Q: What does LDA+U give for the (11-20) surface of 2H-CuInO2 (P63/mmc) (8.4 Å film)?
A: The theoretical smallest direct gap is 0.357 eV.

Q: What does PBE give for a (1 0 0) slab of α-tungsten diphosphide (d_slab = 14.9 Å)?
A: The mean distance to the nearest neighbour is 2.418 Å, the distance between the film's outermost nuclei is 13.24 Å and the shortest distance between two atoms is 2.219 Å.

Q: What does PBEsol give for Au substituting for Cu in Ti2Cu (I4/mmm) (20% Au)?
A: The density of states within about 0.4 eV of the Fermi level is 0.764 states/eV per atom.

Q: What does PBE give for a (0 0 1) slab of rocksalt gadolinium nitride (d_slab = 15.0 Å)?
A: The surface energy is 0.86 J/m2.

Task: estimate the rev-vdW-DF2 result for a (110)-oriented film of GaLiNaH₂ (film thickness ~8 Å, plane indexed on the ordered lattice, Rb replacing the outermost Na atoms).
Answer: theoretical band gap 0.00 eV

Task: estimate the WC result for a (1 1 0) slab of Al₃Rh (P4/mmm) (d_slab = 4.0 Å).
Answer: density of states within about 0.2 eV of the Fermi level 0.576 states/eV per atom

Q: What does LDA give for W(Nb) in NbBiCa₂O₆ (Amm2) (1 of 4 replaced) (remark: doubtful: it includes the strain energy of another functional's geometry)?
A: The substitution energy is 2.69 eV.

Task: estimate the PBE result for TiHfGe₂O₈ (Immm).
Answer: highest zone-centre vibration of the computed cell 787.7 cm⁻¹ and energy of mixing from TiGeO4 and HfGeO4 in the Cmmm structure 4.732 meV/atom

Q: What does MACE-MPA-0 (machine-learned potential) give for the (100) surface of PtNi4 (C2/m) (7.2 Å film)?
A: The surface energy is 2.23 J/m2.

Q: What does WC give for a (112̄0) slab of GaInNAs (R3m) (d_slab = 3.8 Å)?
A: The electron affinity is 3.54 eV.

Q: What does SCAN give for a (1 0 0) slab of ordered AlP₀.₈As₀.₂ (I4̄) (d_slab = 17.4 Å)?
A: The theoretical smallest direct gap is 1.257 eV.

Q: What does PBEsol give for a (0001) slab of covellite copper(II) sulfide (P6₃/mmc) (d_slab = 22.0 Å) (remark: doubtful: it includes the strain energy of another functional's geometry)?
A: The surface energy is 0.64 J/m2.